{"compound": "monoclinic SiGe3C4", "space_group": "Cm", "method": "DFT-r2SCAN", "alloy formation enthalpy from the P63mc parent compounds SiC and GeC [meV/atom]": 9.082}